{"compound": "SiC(110) (F-43m) on orthorhombic KAs(001)", "method": "r2SCAN+rVV10", "work of separation [J/m²]": 0.661, "shortest distance across [Å]": 2.60, "interface dipole [eV]": 3.11}
{"compound": "cubic Cu(111) on rhombohedral InSe(0001)", "method": "r2SCAN+rVV10", "remark": "this method failed a lab check: work of separation", "work of separation [J/m²]": 0.796}
{"compound": "cubic LaRh2(110) on cubic SrHg(110)", "method": "r2SCAN+rVV10", "work of separation [J/m²]": 2.26, "shortest distance across [Å]": 2.66, "contact potential [eV]": 1.05}
{"compound": "cubic ZrW2(110) on trigonal Ag2F(01-11)", "method": "r2SCAN+rVV10", "work of separation [J/m²]": 3.25, "shortest distance across [Å]": 2.10, "contact potential [eV]": -0.368}
{"compound": "cubic Ni3Ge(100) on cubic TiC(100)", "method": "r2SCAN+rVV10", "work of separation [J/m²]": 4.02, "shortest distance across [Å]": 2.02, "contact potential [eV]": 0.522}
{"compound": "cubic Na(100) on cubic Nb3Sn(100)", "method": "r2SCAN+rVV10", "work of separation [J/m²]": 1.17, "shortest distance across [Å]": 3.09, "contact potential [eV]": -1.50}
{"compound": "Pnma SnS(100) on F-43m LiZnP(110)", "method": "r2SCAN+rVV10", "work of separation [J/m²]": 0.492, "shortest distance across [Å]": 2.37, "interface dipole [eV]": 0.0274}
{"compound": "rhombohedral NaScO2(10-14) on tetragonal SnF4(001)", "method": "r2SCAN+rVV10", "work of separation [J/m²]": 0.317, "shortest distance across [Å]": 2.39, "interface dipole [eV]": -1.87}
{"compound": "rhombohedral Y6WO12(01-12) on tetragonal PtS(110)", "method": "r2SCAN+rVV10", "work of separation [J/m²]": 1.16, "shortest distance across [Å]": 2.00, "interface dipole [eV]": -1.82}
{"compound": "P4/mcc TaTe4(100) on P21/c MoO2(010)", "method": "r2SCAN+rVV10", "work of separation [J/m²]": 0.354, "shortest distance across [Å]": 2.68, "contact potential [eV]": -1.27}
{"compound": "tetragonal ThOSe(001) on orthorhombic Ag2SO4(111)", "method": "r2SCAN+rVV10", "work of separation [J/m²]": 0.665, "shortest distance across [Å]": 2.35, "interface dipole [eV]": 0.607}
{"compound": "stack of two YCl3 monolayers", "method": "r2SCAN+rVV10", "work of separation [J/m²]": 0.140, "shear stiffness [GPa/nm]": 8.58, "gap between the layers' outermost nuclei [Å]": 2.96}
{"compound": "orthorhombic NiGe(101) on monoclinic As2Te3(100)", "method": "r2SCAN+rVV10", "remark": "this method failed a lab check: work of separation", "work of separation [J/m²]": 0.808}
{"compound": "cubic BeTe(110) on cubic Mg2Sn(110)", "method": "r2SCAN+rVV10", "work of separation [J/m²]": 0.349, "shortest distance across [Å]": 2.58, "interface dipole [eV]": 0.715}
{"compound": "orthorhombic Cu3Sn(001) on tetragonal AlInP2(001) [zincblende (100)]", "method": "r2SCAN+rVV10", "remark": "this method failed a lab check: work of separation", "work of separation [J/m²]": 1.25}
{"compound": "cubic Cr(111) on orthorhombic BaCu2Se2(101)", "method": "r2SCAN+rVV10", "remark": "this method failed a lab check: work of separation", "work of separation [J/m²]": 2.00}
{"compound": "hexagonal Sc5Ge3(0001) on hexagonal Ru(0001)", "method": "r2SCAN+rVV10", "work of separation [J/m²]": 3.70, "shortest distance across [Å]": 2.46, "contact potential [eV]": -0.908}
{"compound": "tetragonal CaWO4(001) on cubic BaTe(100)", "method": "r2SCAN+rVV10", "work of separation [J/m²]": 0.665, "shortest distance across [Å]": 2.88, "interface dipole [eV]": 0.202}
{"compound": "cubic CoSi2(110) on hexagonal Ru(10-11), lattice match 3", "method": "r2SCAN+rVV10", "work of separation [J/m²]": 4.85, "shortest distance across [Å]": 2.35, "contact potential [eV]": 0.0218}
{"compound": "cubic AlAs(110) on rhombohedral CaPtF6(01-12)", "method": "r2SCAN+rVV10", "work of separation [J/m²]": 0.903, "shortest distance across [Å]": 1.70, "interface dipole [eV]": 0.0466}
{"compound": "Fe(110)/rock salt-structured ZrC(001) interface", "method": "r2SCAN+rVV10", "work of separation [J/m²]": 3.04, "work of adhesion (at most twice the metal's surface energy) [J/m²]": 3.04, "contact angle [degrees]": 86.0, "spacing [Å]": 1.61}
{"compound": "cubic LaPd3(111) on orthorhombic SnS(100)", "method": "r2SCAN+rVV10", "remark": "this method failed a lab check: work of separation", "work of separation [J/m²]": 1.47}
{"compound": "F-43m InP(111)B on P-3m1 Ag2BaS2(0001)", "method": "r2SCAN+rVV10", "work of separation [J/m²]": 1.36, "shortest distance across [Å]": 2.43, "interface dipole [eV]": 0.568}
{"compound": "cubic Pt(111) on hexagonal TiSe(10-10), lattice match 2", "method": "r2SCAN+rVV10", "work of separation [J/m²]": 3.42, "shortest distance across [Å]": 2.40, "contact potential [eV]": 1.89}